crystal	system	functional	remark	stable charge state q at E_F = E_V (In0.5Ga0.5As) [e]	equilibrium charge state with E_F at the conduction band edge of In0.5Ga0.5As [e]
Ga vacancy near the Al2O3/In0.5Ga0.5As(110) interface	In0.5Ga0.5As side of interface 2, 9.1 Å in, lower In0.5Ga0.5As (110) face against Al2O3, 4 As first neighbours	HISS	one site in one model; shallow levels aren't counted; the defect moves or rebonds away from this site	1	-3